Computed values

Calculations on Sc4In3N7 (space group R3m) with PBEsol yield a volume of 11.7 Å³ per atom.

With PBEsol on HSE06 bands with spin–orbit coupling, we obtain for As2 Ba1 Ca2 (space group P3̄m1, #164) an electron mobility at 300 K (mean over directions) of 36.89 cm²/(V s), an electron mobility at 300 K (in the basal plane) of 40.92 cm²/(V s) and an electron mobility at 300 K (along c) of 28.85 cm²/(V s).

Calculations on Ga3 Ge4 In1 Pt4 (space group P4̄3m, #215) with r2SCAN+SOC yield a formation energy of -0.45 eV per atom.

Calculations on Al2 Co3 Ge2 (space group Immm, #71) with PBEsol yield an elastic Debye temperature of 511.5 K.

Calculations on C1 O3 Sr1 (space group R3m, #160) with MACE-MPA-0 (machine-learned potential) yield a shear modulus (Hill average) of 26.03 GPa, a Young's modulus (Hill average) of 66.96 GPa, an elastic constant C11 of 130.7 GPa, an elastic constant C12 of 50.71 GPa, an elastic constant C13 of 29.67 GPa and an elastic constant C33 of 50.74 GPa. When C1 O3 Sr1 (strontianite (aragonite type), Pnma) is measured, the shear modulus is 32 GPa (single crystal, 298 K, aggregate from single-crystal stiffnesses, Brillouin spectroscopy).

With PBEsol, we obtain for Mg3 O4 Sr1 (space group Cmmm, #65) (on the lattice of CaMg3O4) a calculated band gap of 3.62 eV.

With PBEsol, we obtain for Al4AsSb3 (space group P-4m2) (remark: doubtful) a static dielectric constant of 13.4.

Calculations on Al1 Mg2 Zn3 (space group R3̄m, #166) with r²SCAN yield a density of states within about 0.2 eV of the Fermi level of 0.303 states/eV per atom.

With HSE06, we obtain for Bi1 O4 P1 (space group Cmcm, #63) (at 2 GPa) a calculated smallest direct gap of 5.495 eV.

With r2SCAN+SOC, we obtain for Cd1 Mg1 Se1 Te2 Zn1 (space group C2, #5) a hole mass (harmonic mean over directions) of 0.305 m_e and an energy of mixing from MgCdZnSe3 and MgCdZnTe3 in the Imm2 structure of 18.44 meV/atom.

With r²SCAN, we obtain for L12 Pt3In (space group Pm-3m) (remark: without LO-TO splitting) a highest zone-center phonon frequency of 182 cm⁻¹.

With PBEsol, we obtain for Ge2 La1 Sc1 (space group Amm2, #38) (remark: without LO-TO splitting) a highest zone-center phonon frequency of 208 cm⁻¹.

With PBEsol, we obtain for Ga2 S1 Se2 (space group Imm2, #44) a static dielectric constant of 11.2.

With PBEsol, we obtain for Al1 Ga2 In1 Sb4 (space group Amm2, #38) a formation energy of -0.09 eV per atom.

Calculations on SnCu (space group R-3m) with BEEF-vdW (remark: doubtful) yield a mean Fermi velocity of 11.90 10⁵ m/s.

Calculations on Fe2 Mn1 Ni1 (space group I4/mmm, #139) (+1% biaxial strain in the (001) plane) with PBEsol (remark: doubtful) yield a volume of 10.8 Å³ per atom.

With PBEsol, we obtain for Ru1 Si2 Zr1 (space group R3̄m, #166) (on the lattice of ZrCoSi2) (remark: without LO-TO splitting) a highest zone-center phonon frequency of 449 cm⁻¹.

Calculations on N1 Sc2 (space group P6₃mc, #186) with MACE-MPA-0 (machine-learned potential) yield an elastic constant C44 of 35.64 GPa, a Poisson's ratio (Hill average) of 0.250, a longitudinal speed of sound in a polycrystal of 6.929 km/s, a transverse speed of sound in a polycrystal of 4.000 km/s and an elastic Debye temperature of 521.6 K.

With PBEsol, we obtain for 4H-SiC (at 5 GPa) a bulk modulus of 242 GPa. In the lab, SiC (4H, P63mc) at ambient pressure shows a bulk modulus of 220 GPa (300 K, adiabatic, from measured elastic constants).

Calculations on Sb4S3SeTe2 (space group R3m) with LDA (remark: doubtful: the gap is so narrow that the bands may be crossed or inverted) yield a calculated band gap of 0.14 eV.

Calculations on Ga1 K1 Mg2 O4 (space group I4̄2m, #121) with rSCAN yield a mean electron effective mass of 0.36 electron masses.

With PET-OMAD-S+D3(BJ) (machine-learned potential), we obtain for Cs1 Hf1 Li2 Rb1 Se4 (space group P2, #3) (remark: without LO-TO splitting) a highest zone-center phonon frequency of 443 cm⁻¹.

Calculations on TiSiO4 (space group Cmmm) (at 10 GPa) with r²SCAN yield a lattice constant a of 6.142 Å, a lattice constant b of 6.202 Å, a lattice constant c of 2.766 Å, a density of 4.411 g/cm³, a mean distance to the nearest neighbour of 1.799 Å and a shortest distance from Si to its first shell of neighbours of 1.769 Å.

With MACE-MPA-0 (machine-learned potential), we obtain for Ca1 Cu1 La1 Rh1 (space group Amm2, #38) a bulk modulus of 50 GPa.

Calculations on LuZrTi2P2 (space group I4mm) (+0.75% biaxial strain in the (001) plane) with r²SCAN (remark: without LO-TO splitting) yield a highest zone-center phonon frequency of 347 cm⁻¹.

With HSE06, we obtain for La2GaFeO6 (space group R-3) (remark: not the ground state) a formation energy of -2.75 eV per atom.

Calculations on H1 Lu1 O1 (space group R3̄m, #166) with r²SCAN yield a static dielectric constant of 14.3.

With LDA, we obtain for Zr2Nb2Zn (space group I4/mmm) a density of states within about 0.2 eV of the Fermi level of 1.059 states/eV per atom.

Calculations on Cs2 Lu1 S4 Y1 (space group P3̄m1, #164) with PET-MAD-S 1.6+D3(BJ) (machine-learned potential) yield a bulk modulus of 48 GPa.

Calculations on Al3 Cd1 Ga1 O8 Zn1 (space group P1̄, #2) with MACE-MPA-0 (machine-learned potential) yield a formation energy of -2.32 eV per atom.

Calculations on Ca1 K1 Sb1 (space group P4/nmm, #129) with HSE06 yield an onset of strong absorption (10 per μm) of 2.585 eV, a reflectance at 589 nm of 22.92 %, a refractive index at 589 nm of 2.837, an extinction coefficient at 589 nm of 0.000, a refractive index at 193 nm of 0.892 and an extinction coefficient at 193 nm of 1.532.

Calculations on Cd1 Ge1 K2 Se4 (space group I4̄, #82) with SevenNet-0+D3(BJ) (machine-learned potential) yield a lowest optical phonon at the zone centre (negative if imaginary) of 33.76 cm⁻¹.